First-principles data

According to TM, Fe6 Ga6 Mn1 [Immm] has a magnetic moment of 1.18 μB/atom.